Simulation summary

## low-density amorphous InGaZnO4 (5.24 g/cm³), In atom (bonded to 6 O at 2.06 to 2.49 Å), defect-free, quenched sample 4
LAK on r²SCAN geometries results
remark: such values missed their lab check, which had only other elements; a learned potential made the glass
C_Q(¹¹⁵In): 218 MHz

## gas-phase dissociation SiH(vinyl) → SiH + C2H3
ωB97M-V//ωB97X-D3(BJ) results
remark: not checked against measurements
bond dissociation energy (BDE) at 0 K: 3.66 eV

## I* on Si-terminated TaSi2(10-12) (* = surface-bound atom)
optB88-vdW//rev-vdW-DF2 results
remark: the same calculation in rev-vdW-DF2 missed its lab check; the surface itself rearranges
energy of adsorption (negative = exothermic): -2.75 eV
formation energy with HI(g) and H2(g) as reference states: -1.67 eV

## amorphous In-Ga-Zn-O (In:Ga:Zn = 4:1:1), O atom (bonded to 2 In and 1 Ga; to 2 In, 1 Ga and 1 Zn without the defect; 2.81 Å from the defect) at an O vacancy holding two H (charge +2; as one H on metal and a hydroxyl; the missing O was bonded to 2 In, 1 Ga and 1 Zn; nearest metals In at 1.6 Å, Ga at 2.4 Å, In at 2.5 Å, Zn at 2.8 Å and In at 3.7 Å)
HSE06 on r²SCAN geometries results
remark: such values missed their lab check; a learned potential made the glass
¹⁷O quadrupole coupling constant (C_Q): 5.13 MHz

## Al5W (P6_322), Vac(Al) center, the 2b Al site
r²SCAN + dilute-defect thermodynamics results
remark: not checked against measurements
effective E_f of the defect in stoichiometric material at low T: 1.77 eV

## clean C54-TiSi2(001), tetrakis(dimethylamido)hafnium adsorbed on a full inhibitor layer of (dimethylamino)trimethylsilane (bound by SiMe3(NMe2) → SiC3H9* + C2H6N*; 1.3 per nm²), 1.57 nm² cell
r²SCAN+rVV10 results
remark: not checked against measurements; the slab has a lower form
adsorption energy of the intact molecule, negative when bound: -0.72 eV

## methylated a-SiO2 representing SiOCH, with surface densities of 2.8 nm⁻² for Si-CH3 and 1.4 nm⁻² for OH, reaction O-H* + EtI → O-C2H5* + HI (EtI = iodoethane), 1.45 nm² cell, gas at 10 Pa
transition-state theory on r²SCAN+rVV10 results
remark: this method missed its lab check on sticking probabilities; one patch of a glass that a learned potential made; the slab may have a lower form
Arrhenius activation energy Ea with the adsorbed state as initial state, T = 250 °C: 2.01 eV
log10 of the attempt frequency for reaction from the adsorbed state in s⁻¹ at 250 °C: 13.0
log k (base 10, k in s⁻¹) for the surface reaction from the adsorbed state at 250 °C: -6.4
log10 of the rate constant of the reverse reaction in s⁻¹ at 250 °C: -2.2
log10 of the probability of reaction per gas-surface collision at 250 °C: -18.8

## Br/Si(100)-(2×1) with Br-Si-Si-Br dimers, etch step (*Si)2(*SiBr)SiBr + H2O(g) → (*Si)2SiBr(OH) + *SiHBr (H2O breaking the Si-Si dimer bond), 1.18 nm² cell
r²SCAN+rVV10 results
change Δp in the outward component of the cell's electric dipole moment from the starting surface to the activated complex: 0.10 e Å
transition-state Hirshfeld charge of the reacting oxygen atom: -0.18 e
transition-state Hirshfeld charge of the reacting hydrogen atom: 0.03 e
Δμz per cell (surface with adsorbed products − initial surface, z pointing out of the surface): 0.12 e Å

## Mg-doped m-Hf0.5Zr0.5O2 (P21/c), 3.12 cat% Mg, with 1.56% compensating O vacancies, clamped to the polar phase's (001) plane at -3% biaxial strain, in its own lowest orientation, one quasi-random Zr16Hf15MgO63 cell
r²SCAN+rVV10 results
effective number of nearest neighbors of Mg: 5.7
average bond length lav of Mg: 2.087 Å
effective number of nearest neighbors of Hf: 6.6
average bond length lav of Hf: 2.098 Å
effective number of nearest neighbors of Zr: 6.5
average bond length lav of Zr: 2.109 Å

## amorphous In-Ga-Zn oxide (In:Ga:Zn = 2:1:2), In atom (bonded to 6 O at 2.06 to 2.38 Å), defect-free, quenched sample 1
r²SCAN with semicore states results
remark: such values missed their lab check, which had only other elements; a learned potential made the glass
C_Q(¹¹⁵In): -297 MHz

## HfZrO4 (hafnium zirconate) (P2_1), La(Hf) center, an ordered alloy
DD-RSH-CAM results
remark: this method missed its lab check
most positive stable charge: 1 e
minimum stable charge state: -1 e

## Si(CH3)3(N(C(CH3)(NCH(CH3)2))(CH(CH3)2)) adsorbed on Co(0001)
rev-vdW-DF2 results
length of the longest C-C bond within the adsorbed species: 1.53 Å
max. C-N bond length (adsorbate): 1.48 Å
internal N-Si bond length of the adsorbate: 1.80 Å
max. Si-C bond length (adsorbate): 1.89 Å

## reaction Al(CH3)2Cl* → Al(CH3)2* + Cl* on Al-terminated θ-CuAl2(001) precovered with 2.2 acac per nm², 1.83 nm² cell, acac: acetylacetonate
harmonic transition-state theory on r²SCAN+rVV10//rev-vdW-DF2 results
remark: the same calculation in rev-vdW-DF2 missed its lab check on clean surfaces' barriers; the surface itself rearranges; the layer has a lower arrangement that the search missed; the saddle has no imaginary mode on a rigid slab; may be too fast, as any rise to the separated fragments isn't counted
log10 of the forward rate coefficient in s⁻¹ at 200 °C: 3.9
log10 of the forward rate coefficient in s⁻¹ at 300 °C: 5.4
log10 of the forward rate coefficient in s⁻¹ at 400 °C: 6.4

## bare Ru(0001) surface, Cl atom (bonded to 3 Ru of the surface) of the adsorbed product of the step TaCl5 → TaCl4* + Cl*, coverage 0.99 per nm²
RPBE ΔSCF on r²SCAN+rVV10 geometries results
remark: not checked against measurements; the product may have lower forms
Cl 2p3/2 XPS chemical shift (work function of the adsorbate-free surface added) from the average of the chemically distinct Cl atoms bonded to Ta in gas-phase TaCl5: -2.09 eV

## α-Al2O3 (R-3c), interstitial Cu, charge 0, spin 1/2, about C1 symmetry, nucleus: O with 3 Al at 1.80 to 1.89 Å and 1 Cu at 2.03 Å, 2.45 Å from the atom with the most spin
DD-PBE0 on HSE06 geometries results
remark: this charge is never the stable one; the sign means little, as η is near 1
CQ(¹⁷O): -2.36 MHz

## 2H-WSe2 (P63/mmc), Bi on Se's site, with the pure elements as reservoirs
HSE06 results
remark: not checked against measurements
defect formation enthalpy with the Fermi energy at midgap: 2.29 eV
energetically most favorable charge state, Fermi level halfway between VBM and CBM: -1 e
formation energy in the 0 charge state with the Fermi level at the valence band maximum: 2.79 eV
formation energy in the -1 charge state with the Fermi level at the valence band maximum: 3.04 eV

## amorphous Si3N4 with 4.3 NH2 and 4.3 NH per nm², reaction [C5H7O2]* + Hf(NEtMe)4 → NEtMe* + [C5H7O2]Hf(NEtMe)3 (Hf(NEtMe)4 = tetrakis(ethylmethylamido)hafnium) at a full inhibitor layer of acetylacetone (enol) (bound by Hacac + NH2* → C5H7O2* + NH3; 3.4 per nm²), less one molecule per cell,, 1.16 nm² cell, gas at 10 Pa
transition-state theory on ωB97M-V//r²SCAN+rVV10 results
remark: not checked against measurements; crowded by its periodic images; from a constrained structure, not a true saddle; its edge-sharing tetrahedra may be unusually reactive; one patch of a glass that a learned potential made; the final products' energy is unknown; the slab has a lower form; with estimated vibrations
log10 of net reaction events per site per second at 150 °C, disregarding competing reactions: -36.6
log10 of net reaction events per site per second at 250 °C, disregarding competing reactions: -30.6
log10 of net reaction events per site per second at 350 °C, disregarding competing reactions: -26.4

## 4H-carborundum, Ni(Si) center, on the hexagonal site of Si, net spin 1 μB at charge +1 and 2 μB at charge 0
DD-r²SCAN results
(+/0) defect level above the top of the valence band: 0.52 eV
(+/0) defect level below the bottom of the conduction band: 2.98 eV

## diamond-cubic germanium (Fd-3m), Mn(Ge) center, net spin 4 μB at charge -1 and 5 μB at charge -2
HISS results
remark: such values missed their lab check
Eem for electron capture at q = -1 (vertical, if radiative): 0.53 eV
vertical photoionisation energy for electron release from charge state -2: 0.68 eV
Eem^vert (h⁺ capture, initial q = -2): 0.38 eV
vertical photoionisation energy for hole release from charge state -1: 0.53 eV

## one Pd atom on free-standing monolayer h-BN with a divacancy
r²SCAN+rVV10 results
remark: not checked against measurements; leaving the opening costs more
energy barrier for passing through the monolayer from the landing site: 0.77 eV

## monoclinic hafnium dioxide (P2_1/c), Hf(i) center, charge 0, atom: Hf with 6 O at 2.11 to 2.73 Å and 3 Hf at 2.58 to 2.85 Å, part of the defect
HSE06 ΔSCF on r²SCAN geometries results
remark: such values missed their lab check, which had only other elements; the frozen core may make Hf's shifts 10 to 20% too large
Hf 4f XPS chemical shift relative to the defect-free host: -3.47 eV

## ZrPdSb (Pnma), r2SCAN structure, axes b < a < c
r²SCAN + Boltzmann transport with a constant relaxation time results
remark: this method missed its lab check on Hall coefficients for a constant mean free path
normal Hall coefficient at 295 K (low field along a, negative for n-type conduction): 11.1 ×10⁻¹⁰ m³/C
ordinary RH (B ∥ b, B → 0, 295 K): 3.19 ×10⁻¹⁰ m³/C
low-field ordinary Hall coeff. (295 K, B ∥ c, n-type negative): 8.06 ×10⁻¹⁰ m³/C
orientationally averaged weak-field ordinary Hall coefficient at 295 K: 7.46 ×10⁻¹⁰ m³/C

## O-site N dopant in a-Ga2O3, at an O site originally bonded to Ga at 1.81 Å, Ga at 1.89 Å, Ga at 1.90 Å
HISS results
remark: a learned potential made the glass; not checked against measurements, and a related check on crystals missed; a single hole may be bound too weakly; one site in one model
(+/0) defect level below the bottom of the conduction band: 1.96 eV
(0/-) defect level below the bottom of the conduction band: 1.73 eV
(+/0) defect level above the top of the valence band: 2.76 eV
(0/-) defect level above the top of the valence band: 2.99 eV

## clean Si(001)-2×1, reaction SiH3Cl(g) → SiH2Cl* + H* (dissociative adsorption; SiH2Cl goes to the Ge atom and H to the Si atom) at neighbouring atoms of two dimers in one row (bare Si and bare Ge), 2.36 nm² cell
r²SCAN+rVV10 results
remark: not checked against measurements
ΔE_ads before reaction (negative if bound): -0.48 eV

## gaseous CCl, name: chloromethylidyne radical
r²SCAN-D4//ωB97X-D3(BJ) results
remark: not checked against measurements
first vertical ionization energy: 9.27 eV
vertical EA: 1.04 eV
first VDE of the corresponding monoanion: 1.71 eV

## LiIrGa2 (Fm-3m), r2SCAN structure
PBEsol + Boltzmann transport with a constant mean free path results
remark: not checked against measurements
orbital MR (B ⊥ I, Bλ = 100 T nm, three-axis average): 0.38 %
orbital MR (B ⊥ I, Bλ = 1000 T nm, three-axis average): 16 %
longitudinal orbital magnetoresistance Δρ/ρ at Bℓ = 100 T nm, averaged over three axes: 0.30 %
longitudinal orbital magnetoresistance Δρ/ρ at Bℓ = 1000 T nm, averaged over three axes: 11 %

## dissociative electron capture by gaseous BH2(NH3) to form atomic hydrogen and BH(NH3)⁻ (a loose cluster of fragments)
B2GP-PLYP-D3(BJ)//ωB97X-D3(BJ) results
remark: not checked against measurements
thermodynamic energy threshold E_thr at 0 K: 4.40 eV

## interstitial O solute at the asymmetric 52.2° Σ75 (3 -4 0)/(2 -11 10) boundary in fcc Rh, site ranked 2 of 164 from the most stable by a learned potential, 0.92 solute atoms per nm²
r2SCAN results
remark: not checked against measurements; the solute changed the boundary's structure
segregation energy relative to the most stable bulk Rh site (negative = bound): -1.70 eV

## aqueous cleavage of the Si-O bond of Si(OH)3-OAl(OH)3⁻ (a cluster model of a silicate of Al) by F⁻, 3 further explicit waters, etchant at 1 mol/L, associative path
LC-ωPBE-D3(BJ)/SMD//B3LYP-D4 results
remark: this method missed its lab check; the change with temperature is unreliable; continuum solvation is poor at so high a charge; the metal has fewer neighbors than in many solids, so may react far more easily than its film; the metal may hold too few waters; forms with a further bridge, which can be much lower, were left out
base-10 logarithm of the per-bond Eyring rate in s⁻¹ at 80 °C and an etchant concentration of 1 mol L⁻¹: -5.3

## TaCpN(CO) adsorbed on N-terminated ε-TaN(10-11)
RPBE//rev-vdW-DF2 results
remark: the same calculation in rev-vdW-DF2 missed its lab check
formation energy (reference states: Ta(s), CH4(g), H2O(g), NH3(g), H2(g)): 5.68 eV

## elementary step MoO2Br2(ads) + Si(ads) → MoO2Br(ads) + SiBr(ads) on tetragonal MoSi2(112) with Si termination
RPBE//rev-vdW-DF2 results
remark: this method puts whole depositions too far uphill; the surface itself rearranges
ΔrE for separately adsorbed species: -0.76 eV

## V_OH defect (one H inside an O vacancy) in a-In-Ga-Zn-O with In:Ga:Zn = 3:1:1, charge 0, with H bonded to Zn at 1.67 Å, Zn at 2.00 Å, and 2.68 Å from the nearest O
r2SCAN results
remark: a learned potential made the glass
net charge on H by Bader partitioning: -0.46 e